Computed values

Compound & System & Theory & Remark & Transition-state energy (relative to the separated reactants) [eV] & Activation barrier (from the adsorbed state) [eV] & Shift of the transition-state energy by the inhibitor (inhibited less uninhibited surface, each at its best site) [eV] & Reaction energy (from the separated reactants to the adsorbed products) [eV] & Reaction energy (from the separated reactants to the separated products) [eV] \\
\hline
methylated a-SiO$_{2}$ representing SiOCH, with surface densities of 2.8 nm⁻² for Si-CH$_{3}$ and 1.4 nm⁻² for OH & reaction O-H* + Ru(EtCp)2 → O-Ru(EtCp)* + EtCpH (Ru(EtCp)2 = bis(ethylcyclopentadienyl)ruthenium) at a full inhibitor layer of (dimethylamino)trimethylsilane (bound by SiMe3(NMe2) + H* → SiC3H9* + C2H7N; 0.7 per nm²), surface cell area 1.45 nm² & ωB97M-V//r²SCAN+rVV10 & not checked against measurements; one patch of a glass that a learned potential made; the slab may have a lower form & 2.01 & 2.84 & 0.57 & 1.19 & 2.47 \\